Simulation summary

rhombohedral CaHfO2 (space group R3m, no. 160); PBE; hole mass (harmonic mean over directions): 1.294 m_e
trigonal ordered Ga0.25Al0.75N (space group P3m1, no. 156), biaxially strained by -1.5% in the (0001) plane; PBEsol; hole mass (harmonic mean over directions): 0.679 m_e; energy relative to the unstrained cell: 7.142 meV/atom; mean in-plane stress, positive in tension: -7.161 GPa
In2O3 (space group Pbcn), +4.5% shear strain between [010] and [100]; BLYP (remark: doubtful); hole mass (harmonic mean over directions): 2.471 m_e
trigonal Na6S5O (space group P31m, no. 157); RPBE; hole mass (harmonic mean over directions): 2.374 m_e
HfS3 (space group P21/m), +3% biaxial strain in the (001) plane; r²SCAN+rVV10 (remark: doubtful); hole mass (harmonic mean over directions): 1.332 m_e
Mg3Zn2O5 (space group I4/mmm); r2SCAN; hole mass (harmonic mean over directions): 0.859 m_e
monoclinic LiCaHGeO4 (space group P21, no. 4), in the unit cell of LiCaHSiO4; PBE+D3(BJ); hole mass (harmonic mean over directions): 1.718 m_e
trigonal TiSi2C3 (space group P3m1, no. 156), biaxially strained by -1.5% in the (0001) plane; GLLB-SC; hole mass (harmonic mean over directions): 0.864 m_e